Within MACE-MPA-0 (machine-learned potential), Zr4Cr (R-3m) (remark: without LO-TO splitting) is found to have a highest optical phonon frequency at Γ of 185 cm^-1.
Al5P3Sb2 (I-4m2) was studied in DFT (PBEsol) (remark: without LO-TO splitting), where its highest optical phonon frequency at Γ equals 425 cm^-1.
SrCaSe6 (P-4) was studied in DFT (PBEsol) (remark: without LO-TO splitting), where its highest optical phonon frequency at Γ equals 239 cm^-1.
hexagonal cesium lanthanum oxide (CsLaO₂) (P6₃/mmc) was studied in r2SCAN+D4 (remark: without LO-TO splitting), where its highest optical phonon frequency at Γ equals 434 cm^-1.
Within HSE06 hybrid DFT, tetragonal Ta-Nb compound Ta₂Nb₅ (I4/mmm) (remark: without LO-TO splitting) is found to have a highest optical phonon frequency at Γ of 217 cm^-1.
FeIr2Rh (I-4m2) was studied in HSE06 hybrid DFT (remark: without LO-TO splitting), where its highest optical phonon frequency at Γ equals 221 cm^-1.
Within HSE06 hybrid DFT, LaNiIn2Si (Imm2) (remark: without LO-TO splitting) is found to have a highest optical phonon frequency at Γ of 323 cm^-1.
monoclinic ordered Ba₀.₂Ca₀.₈Te (C2/m) (ε_biax = -4.5% in the (001) plane, all other strains zero) was studied in r2SCAN meta-GGA (remark: without LO-TO splitting), where its highest optical phonon frequency at Γ equals 226 cm^-1.
hexagonal LaFBr₂ (P6₃/mmc) (+1.5% uniaxial deformation along [11-20], cell otherwise fixed) was studied in PBEsol+D3(BJ) (remark: doubtful: it relaxed to a cell whose proportions differ from the given one's by over 8%; without LO-TO splitting), where its highest optical phonon frequency at Γ equals 327 cm^-1.
γ-InSe (R3m) (-3% equibiaxial strain in (0001)) was studied in r2SCAN+D3(BJ) (remark: without LO-TO splitting), where its highest optical phonon frequency at Γ equals 241 cm^-1. As measured, unstrained InSe (γ (3R), R3m) has a highest zone-centre phonon of 225 cm⁻¹ (single crystal, A1 nonpolar mode, Raman scattering).
tetragonal cesium magnesium tin telluride (Cs₂MgSnTe₄) (I-42m) was studied in DFT (PBEsol) (remark: without LO-TO splitting), where its highest optical phonon frequency at Γ equals 244 cm^-1.
Rb2YBiS4 (P2/m) (at 4 GPa) was studied in PET-OMat-S (machine-learned potential) (remark: without LO-TO splitting), where its highest optical phonon frequency at Γ equals 276 cm^-1.
Within HSE06 hybrid DFT, orthorhombic Sr-Pt-Zn compound Sr₂PtZn (Amm2) (remark: without LO-TO splitting) is found to have a highest optical phonon frequency at Γ of 171 cm^-1.
Within DFT (PBEsol), brownmillerite-type Sr₂In₂O₅ (-2.4% equibiaxial strain in (100)) (remark: without LO-TO splitting) is found to have a highest optical phonon frequency at Γ of 730 cm^-1.
Within DFT (PBEsol), tetragonal lithium barium tin oxide (Li₂BaSnO₄) (I-42m) (with the lattice vectors of Li₂BaGeO₄) (remark: without LO-TO splitting) is found to have a highest optical phonon frequency at Γ of 642 cm^-1.
Within PET-OMat-S+D3(BJ) (machine-learned potential), orthorhombic Bi₂S₃ (remark: without LO-TO splitting) is found to have a highest optical phonon frequency at Γ of 296 cm^-1.